First-principles data

Mn3ZnGa2 [#123] was studied in r²SCAN, where its modulus of rigidity (G) equals 55.8 GPa, its E-modulus equals 139 GPa, its Poisson ratio (ν) equals 0.24, its crystallographic density Dx equals 7.26 g/cm³, its inverse volume compressibility equals 90.0 GPa and its universal anisotropy factor AU equals 1.5. Within r2SCAN+rVV10, YbAgBi [P63mc] is found to have a modulus of rigidity (G) of 24.1 GPa, an E-modulus of 63.4 GPa, a Poisson ratio (ν) of 0.31, a crystallographic density Dx of 10.7 g/cm³, an inverse volume compressibility of 54.9 GPa and a universal anisotropy factor AU of 0.79. Y6MnBi2 [P-62m] was studied in r2SCAN+rVV10, where its modulus of rigidity (G) equals 35.7 GPa, its E-modulus equals 88.5 GPa, its Poisson ratio (ν) equals 0.24, its crystallographic density Dx equals 6.44 g/cm³, its inverse volume compressibility equals 55.9 GPa and its universal anisotropy factor AU equals 0.28. Within r2SCAN+rVV10, C24H38Si2 [#2] is found to have a modulus of rigidity (G) of 5.7 GPa, an E-modulus of 14.5 GPa, a Poisson ratio (ν) of 0.27, a crystallographic density Dx of 1.19 g/cm³, an inverse volume compressibility of 9.8 GPa and a universal anisotropy factor AU of 2.1.